crystal & space group & theory & D$_{calc}$ [g/cm³] & measured \\
\hline
monoclinic Ba$_{5}$Si$_{8}$O$_{21}$ & No. 15 & r2SCAN & 3.88 & Ba5Si8O21 (C2/c): density 3.93 g/cm³ (Eu-doped) \\
monoclinic C$_{14}$H$_{18}$Cl$_{2}$N$_{2}$ & No. 5 & r2SCAN+rVV10 & 1.40 & - \\